Computed values

CH3 on Si-terminated C54 TiSi2(111) with preadsorbed N(CH3)2 (3.7 nm⁻²) (periodic surface cell of 1.36 square nanometres) was studied in rev-vdW-DF2, where its shortest bond from adsorbate C to surface Si equals 1.94 Å and its C-H bond length within the adsorbate equals 1.10 Å. Within rev-vdW-DF2, CH adsorbed on Si-terminated TaSi2(10-12) precovered with 7.9 Si per nm² (1.53 nm² cell) is found to have a shortest bond from adsorbate C to surface Si of 1.89 Å and a C-H bond length within the adsorbate of 1.10 Å.